Computed values

* free-standing Hf$_{0.5}$Zr$_{0.5}$O$_{2}$ slab (parent phase: tetragonal P42/nmc, orientation: (101), cation layers: 6), indexed on a 3.6 × 3.6 × 5.2 Å cell, Hf and Zr in alternate planes, bare, doped with 2 Sc for Hf and 1 O vacancy per 45 Å² cell, dopants in the middle layers: r2SCAN+rVV10 (remark: not checked against measurements; the doped film is only metastable) mean Δ bond vector, doped vs undoped, cation layer 1 from the surface, symmetrized over both faces 0.18 Å, mean Δ bond vector, doped vs undoped, cation layer 2 from the surface, symmetrized over both faces 0.27 Å, mean Δ bond vector, doped vs undoped, cation layer 3 from the surface, symmetrized over both faces 0.20 Å
* bare, unpassivated (10$\bar{1}$0) GaN, F atom (bonded to Si, and to Ga of the surface; F-Si 1.92 Å, F-surface Ga 1.92 Å) of intact adsorbed SiF4, coverage 1.01 per nm²: HSE06 ΔSCF on r2SCAN+rVV10 geometries (remark: not checked against measurements; partly dissociated, with a bond stretched by over 18%) chemical shift ΔE$_{b}$ of the fluorine 1s binding energy relative to fluorine bonded to silicon in SiF$_{4}$ vapour -4.05 eV